When Mo–O bond cleavage in MoO2(OH)-OMoO2OH (a cluster model of MoO3) by H3PO4 in aqueous solution (extra explicit waters: 3, etchant: 1 M, path: new group binds to the metal first) is calculated with LC-ωPBE-D3(BJ)/SMD//B3LYP-D4 (remark: this method missed its lab check; the change with temperature is unreliable; the metal has fewer neighbors than in many solids, so may react far more easily than its film; the metal may hold too few waters; ωB97M-V's barriers on metals are below measured ones; forms with a further bridge, which can be much lower, were left out), the log10 of the pseudo-first-order Eyring rate constant per bond in s⁻¹ at 160 °C and 1 mol/L etchant is 7.1.
We ran LC-ωPBE-D3(BJ)/SMD//B3LYP-D4 on the reaction of the F⁻ anion with Zr(OH)F2–OZr(OH)3 (model compound for ZrO2) that cleaves the Zr–O linkage in water (extra explicit waters: 3, etchant: 1 M, path: new group binds to the metal first) (remark: this method missed its lab check; the change with temperature is unreliable; the metal has fewer neighbors than in many solids, so may react far more easily than its film; the metal may hold too few waters; ωB97M-V's barriers on metals are below measured ones; forms with a further bridge, which can be much lower, were left out) and found that its log10 of the pseudo-first-order Eyring rate constant per bond in s⁻¹ at 80 °C and 1 mol/L etchant is 2.9.
When the Al-O bond-breaking step in the wet etch of Al(OH)2(H2O)-OSi(OH)3 (cluster model of Al silicate) by aqueous HF with H3O⁺ (1 M pre-complexed etchant, +3 explicit H2O, new metal-ligand bond forms first) is calculated with ωB97M-V/C-PCM//B3LYP-D4 (remark: this method missed its lab check; the metal has fewer neighbors than in many solids, so may react far more easily than its film; the metal may hold too few waters; ωB97M-V's barriers on metals are below measured ones; forms with a further bridge, which can be much lower, were left out), the per-bond log10 TST rate (rate in s⁻¹) for 1 M preassociated etchant at T = 25 °C is -1.7.
When the aqueous cleavage of the Si-O bond of SiF3-OAl(OH)3⁻ (a cluster model of a silicate of Al) by acid hydrolysis with H3O⁺ (3 additional explicit H₂O, etchant at 1 mol L⁻¹, associative reaction path) is calculated with PBE0-D3(BJ)/SMD//B3LYP-D4 (remark: this method missed its lab check; the change with temperature is unreliable; the metal has fewer neighbors than in many solids, so may react far more easily than its film; the metal may hold too few waters; forms with a further bridge, which can be much lower, were left out), the log10 of the pseudo-first-order Eyring rate constant per bond in s⁻¹ at 80 °C and 1 mol/L etchant is 5.8 and the log10 of the pseudo-first-order Eyring rate constant per bond in s⁻¹ at 160 °C and 1 mol/L etchant is 6.4.
When F⁻-induced cleavage of the Si-C bond of Si(OH)3-CH2F in water (cluster model of an as-deposited or plasma-treated low-k film) (3 additional explicit H₂O, etchant at 1 mol L⁻¹, associative reaction path) is calculated with DLPNO-CCSD(T)/CBS//B3LYP-D4 plus ωB97M-V/SMD solvation (remark: this method missed its lab check; the change with temperature is unreliable), the log10 of the pseudo-first-order Eyring rate constant per bond in s⁻¹ at 80 °C and 1 mol/L etchant is -7.7.
We ran ωB97M-V/C-PCM//B3LYP-D4 on the reaction of the F⁻ anion with SiF3–OSi(OH)3 (model compound for SiO2) that cleaves the Si–O linkage in water (2 additional explicit H₂O, etchant at 1 mol L⁻¹, associative reaction path) (remark: this method missed its lab check; the change with temperature is unreliable) and found that its log10 of the pseudo-first-order Eyring rate constant per bond in s⁻¹ at 80 °C and 1 mol/L etchant is 5.3.
We ran r2SCAN-D4/SMD//B3LYP-D4 on the aqueous oxidation of the Si-Ge bond of Si(OH)-Ge at a corner of a ten-atom cage cut from silicon and capped with H, as on a (111) face, with Si elsewhere (a cluster model of SiGe) by peracetic acid (3 extra explicit H2O, [etchant] = 1 M, multistep oxidation pathway) (remark: this method missed its lab check; the change with temperature is unreliable; ωB97M-V's barriers for Ge and SiGe are far above those from measured etch rates) and found that its log10 of the pseudo-first-order Eyring rate constant per bond in s⁻¹ at 80 °C and 1 mol/L etchant is 1.6.
When aqueous-phase Si–N bond breaking by H3PO4 in silicon nitride modeled by the Si(NH2)3-NH2 cluster (+1 explicit H2O, [etchant] = 1 M, associative route) is calculated with LC-ωPBE-D3(BJ)/SMD//B3LYP-D4 (remark: this method missed its lab check; the change with temperature is unreliable; ωB97M-V's Si-N barriers are far below those from measured etch rates), the log10 of the pseudo-first-order Eyring rate constant per bond in s⁻¹ at 80 °C and 1 mol/L etchant is 6.4 and the log10 of the pseudo-first-order Eyring rate constant per bond in s⁻¹ at 160 °C and 1 mol/L etchant is 8.1.
We ran LC-ωPBE-D3(BJ)/SMD//B3LYP-D4 on Si-Cl acid hydrolysis of Si(SiH3)3-Cl with H3O⁺ (halogen-etched Si cluster model, aqueous) (no added explicit water, 1 mol L⁻¹ etchant, direct reaction path bypassing any adduct) (remark: this method missed its lab check; the change with temperature is unreliable; with so few waters the barrier may be far off) and found that its log10 of the pseudo-first-order Eyring rate constant per bond in s⁻¹ at 80 °C and 1 mol/L etchant is -17.2 and its log10 of the pseudo-first-order Eyring rate constant per bond in s⁻¹ at 160 °C and 1 mol/L etchant is -12.6.
We ran ωB97M-V/C-PCM//B3LYP-D4 on the aqueous cleavage of the Sn-O bond of Sn(OH)3-OZn(OH)(H2O)2 (a cluster model of an oxide of In, Ga, Zn or Sn, such as IGZO or ITO) by HF with H3O⁺ (3 further explicit waters, etchant at 1 mol/L, its parts already together, a path on which the metal first binds the new group) (remark: this method missed its lab check; the change with temperature is unreliable; the metal has fewer neighbors than in many solids, so may react far more easily than its film; the metal may hold too few waters; ωB97M-V's barriers on metals are below measured ones; forms with a further bridge, which can be much lower, were left out) and found that its per-bond log10 TST rate (rate in s⁻¹) for 1 M preassociated etchant at T = 80 °C is 5.1.
When the HO2⁻(aq) oxidation of the Si–C bond of the SiC or SiCO cluster model SiF3–CH2SiH3 (3 extra explicit H2O, [etchant] = 1 M, multistep oxidation pathway) is calculated with PBE0-D3(BJ)/SMD//B3LYP-D4 (remark: this method missed its lab check; the change with temperature is unreliable), the log10 of the pseudo-first-order Eyring rate constant per bond in s⁻¹ at 80 °C and 1 mol/L etchant is -5.4.
When Si-H oxidation in Si(SiH3)(OH)2-H by H2O2 with NH3 in water (Si cluster model) (multi-step oxidation pathway, 3 extra explicit waters, 1 mol L⁻¹ pre-associated etchant) is calculated with LC-ωPBE-D3(BJ)/SMD//B3LYP-D4 (remark: this method missed its lab check; the change with temperature is unreliable), the per-bond log10 TST rate (rate in s⁻¹) for 1 M preassociated etchant at T = 80 °C is -3.0.
When W–O bond cleavage in WO2(OH)-OWO2OH (a cluster model of WO3) by NH3 in aqueous solution (extra explicit waters: 3, etchant: 1 M, path: new group binds to the metal first) is calculated with r2SCAN-D4/SMD//B3LYP-D4 (remark: this method missed its lab check; the change with temperature is unreliable; the metal has fewer neighbors than in many solids, so may react far more easily than its film; the metal may hold too few waters; ωB97M-V's barriers on metals are below measured ones; forms with a further bridge, which can be much lower, were left out), the log10 of the pseudo-first-order Eyring rate constant per bond in s⁻¹ at 80 °C and 1 mol/L etchant is 3.7.
When the aqueous cleavage of the Si-O bond of SiF3-OSiH3 (a cluster model of SiO2) by HF (4 further explicit waters, etchant at 1 mol/L, associative path) is calculated with DLPNO-CCSD(T)/CBS//B3LYP-D4 plus ωB97M-V/SMD solvation (remark: this method missed its lab check; the change with temperature is unreliable), the log10 of the pseudo-first-order Eyring rate constant per bond in s⁻¹ at 80 °C and 1 mol/L etchant is 7.0.
When the reaction of the F⁻ anion with ScF2(H2O)–OSc(OH)2(H2O) (model compound for Sc2O3) that cleaves the Sc–O linkage in water (extra explicit waters: 3, etchant: 1 M, path: new group binds to the metal first) is calculated with PBE0-D3(BJ)/SMD//B3LYP-D4 (remark: this method missed its lab check; the change with temperature is unreliable; the metal has fewer neighbors than in many solids, so may react far more easily than its film; the metal may hold too few waters; ωB97M-V's barriers on metals are below measured ones; forms with a further bridge, which can be much lower, were left out), the log10 of the pseudo-first-order Eyring rate constant per bond in s⁻¹ at 80 °C and 1 mol/L etchant is 6.3.
We ran LC-ωPBE-D3(BJ)/SMD//B3LYP-D4 on the aqueous cleavage of the Mo-N bond of MoO2(OH)-NHMoO2OH (a cluster model of the oxidised surface of a nitride of Mo) by OH⁻ (3 further explicit waters, etchant at 1 mol/L, hydrolysis) (remark: this method missed its lab check; the change with temperature is unreliable; the metal has fewer neighbors than in many solids, so may react far more easily than its film; the metal may hold too few waters; ωB97M-V's barriers on metals are below measured ones; forms with a further bridge, which can be much lower, were left out) and found that its log10 of the pseudo-first-order Eyring rate constant per bond in s⁻¹ at 80 °C and 1 mol/L etchant is 12.3.
When the aqueous cleavage of the Si-C bond of Si(OH)2F-CH2SiH3 (a cluster model of SiC or SiCO) by HF with H3O⁺ (explicit solvation by 3 extra waters, 1 molar etchant in preassociated form, associative channel) is calculated with ωB97M-V/C-PCM//B3LYP-D4 (remark: this method missed its lab check; the change with temperature is unreliable), the per-bond log10 TST rate (rate in s⁻¹) for 1 M preassociated etchant at T = 80 °C is -11.4.
When the aqueous cleavage of the Si-O bond of Si(CF3)(OH)2-OSiH3 (a cluster model of a low-k film or a silane's monolayer) by water (helped by H3PO4) (3 further explicit waters, etchant at 1 mol/L, associative path) is calculated with ωB97M-V/C-PCM//B3LYP-D4 (remark: this method missed its lab check; the change with temperature is unreliable), the log10 of the pseudo-first-order Eyring rate constant per bond in s⁻¹ at 80 °C and 1 mol/L etchant is -0.3 and the log10 of the pseudo-first-order Eyring rate constant per bond in s⁻¹ at 160 °C and 1 mol/L etchant is 0.1.
When the aqueous cleavage of the Ge-Ge bond of Ge(OH)3-GeH3 (a cluster model of germanium) by water (helped by NH3) (3 further explicit waters, etchant at 1 mol/L, associative path) is calculated with PBE0-D3(BJ)/SMD//B3LYP-D4 (remark: this method missed its lab check; the change with temperature is unreliable; ωB97M-V's barriers for Ge and SiGe are far above those from measured etch rates), the log10 of the pseudo-first-order Eyring rate constant per bond in s⁻¹ at 80 °C and 1 mol/L etchant is -4.0.
When the reaction of the F⁻ anion with GaCl2(H2O)–NHGa(OH)2(H2O) (model compound for GaN) that cleaves the Ga–N linkage in water (extra explicit waters: 3, etchant: 1 M, path: new group binds to the metal first) is calculated with r2SCAN-D4/SMD//B3LYP-D4 (remark: this method missed its lab check; the change with temperature is unreliable; the metal has fewer neighbors than in many solids, so may react far more easily than its film; the metal may hold too few waters; ωB97M-V's barriers on metals are below measured ones; forms with a further bridge, which can be much lower, were left out), the log10 of the pseudo-first-order Eyring rate constant per bond in s⁻¹ at 80 °C and 1 mol/L etchant is 5.2.
We ran ωB97M-V/C-PCM//B3LYP-D4 on the aqueous cleavage of the Ge-Ge bond of GeH2(GeH3)-GeH3 (a cluster model of germanium) by water (2 further explicit waters, in pure water, direct path with no adduct) (remark: this method missed its lab check; the change with temperature is unreliable; ωB97M-V's barriers for Ge and SiGe are far above those from measured etch rates) and found that its log10 k (Eyring, per bond, k in s⁻¹, 80 °C, pure water) is -17.1 and its log10 k (Eyring, per bond, k in s⁻¹, 160 °C, pure water) is -13.0.
We ran PBE0-D3(BJ)/SMD//B3LYP-D4 on the aqueous cleavage of the Al-P bond of AlCl2(H2O)-PH2 (a cluster model of AlP) by HBr (3 further explicit waters, etchant at 1 mol/L, its parts already together, a path on which the metal first binds the new group) (remark: this method missed its lab check; the change with temperature is unreliable; the metal has fewer neighbors than in many solids, so may react far more easily than its film; the metal may hold too few waters; ωB97M-V's barriers on metals are below measured ones) and found that its per-bond log10 TST rate (rate in s⁻¹) for 1 M preassociated etchant at T = 80 °C is 6.4.
We ran ωB97M-V/C-PCM//B3LYP-D4 on the wet-etch step in which H3PO4(aq) and H3O⁺(aq) together cleave the B-O bond of B(OH)2-OSi(OH)3 (model cluster for borosilicate glass) (explicit solvation by 3 extra waters, 1 molar etchant in preassociated form, associative channel) (remark: this method missed its lab check; the change with temperature is unreliable) and found that its per-bond log10 TST rate (rate in s⁻¹) for 1 M preassociated etchant at T = 80 °C is 0.1 and its per-bond log10 TST rate (rate in s⁻¹) for 1 M preassociated etchant at T = 160 °C is 0.3.
We ran LC-ωPBE-D3(BJ)/SMD//B3LYP-D4 on Ge–H bond cleavage in the germanium cluster model GeH(GeH3)2-H by NH2O⁻ in aqueous solution (3 additional explicit H₂O, etchant at 1 mol L⁻¹, associative reaction path) (remark: this method missed its lab check; the change with temperature is unreliable; ωB97M-V's barriers for Ge and SiGe are far above those from measured etch rates) and found that its log10 of the pseudo-first-order Eyring rate constant per bond in s⁻¹ at 80 °C and 1 mol/L etchant is -7.1.